1. orthorhombic YNiGe₂ [Cmcm]: r2SCAN+rVV10 D(E) averaged from about 0.2 eV below to about 0.2 eV above E_F 0.376 states/eV per atom
2. tetragonal Zr₂TiGa₂ [P4/mbm], (100) surface, 10.5 Å film: r2SCAN meta-GGA D(E) averaged from about 0.2 eV below to about 0.2 eV above E_F 0.610 states/eV per atom, spin polarization near the Fermi level 15.11 %, highest spin moment of any atom 1.276 Bohr magnetons
3. monoclinic CaNi₂In₂ [C2/m], (010) surface, 11.9 Å film: r2SCAN meta-GGA D(E) averaged from about 0.2 eV below to about 0.2 eV above E_F 0.690 states/eV per atom
4. cubic TiIrZn₂ [F-43m], (110) surface, 12.9 Å film: HSE06 hybrid DFT (remark: doubtful: the cells may differ in a second way, such as a distortion that only some of them made, so their differences needn't come from the stated change) D(E) averaged from about 0.2 eV below to about 0.2 eV above E_F 0.411 states/eV per atom
5. tetragonal HfIn₂ [I4₁/amd], (001) surface, 20.1 Å film: r2SCAN meta-GGA D(E) averaged from about 0.2 eV below to about 0.2 eV above E_F 0.341 states/eV per atom
6. orthorhombic V₃C [Pmmn]: HSE06 hybrid DFT D(E) averaged from about 0.2 eV below to about 0.2 eV above E_F 0.385 states/eV per atom
7. cubic NiAl₁₂ [Im-3], (001) surface, 11.2 Å film: MGGAC (remark: doubtful) D(E) averaged from about 0.2 eV below to about 0.2 eV above E_F 0.355 states/eV per atom
8. tetragonal BaZn₂AlSn [I4mm]: HSE06 hybrid DFT D(E) averaged from about 0.2 eV below to about 0.2 eV above E_F 0.297 states/eV per atom
9. tetragonal Hf₃MnIr₂ [P4/mmm], (110) surface, 4.6 Å film: r2SCAN+rVV10 (remark: doubtful) D(E) averaged from about 0.2 eV below to about 0.2 eV above E_F 0.880 states/eV per atom, spin polarization near the Fermi level -16.42 %
10. B19′ TiPd: DFT-LDA D(E) averaged from about 0.2 eV below to about 0.2 eV above E_F 1.094 states/eV per atom, ⟨v_F⟩ 2.861 10⁵ m/s
11. tetragonal CaPt₂GeSi [P4/nmm]: r2SCAN+SOC D(E) averaged from about 0.2 eV below to about 0.2 eV above E_F 0.427 states/eV per atom
12. hexagonal Ti₂Al [P-62m], (10-10) surface, 13.0 Å film: r2SCAN+D3(BJ)-ATM D(E) averaged from about 0.2 eV below to about 0.2 eV above E_F 0.647 states/eV per atom
13. tetragonal MgLa₂ [P4/mmm]: SG4 D(E) averaged from about 0.2 eV below to about 0.2 eV above E_F 1.278 states/eV per atom
14. tetragonal Sc₃MnNi₂ [P4/mmm], (110) surface, 4.4 Å film: r2SCAN meta-GGA D(E) averaged from about 0.2 eV below to about 0.2 eV above E_F 0.917 states/eV per atom, spin polarization near the Fermi level -17.94 %, highest spin moment of any atom 3.760 Bohr magnetons
15. rhombohedral Ir₂Pd₃ [R-3m]: DFT-LDA D(E) averaged from about 0.2 eV below to about 0.2 eV above E_F 1.306 states/eV per atom
16. Ir8Rh, (100) film, about 8 Å thick ({110} on the underlying cubic axes), with Au for the outermost Ir: r2SCAN meta-GGA D(E) averaged from about 0.2 eV below to about 0.2 eV above E_F 1.188 states/eV per atom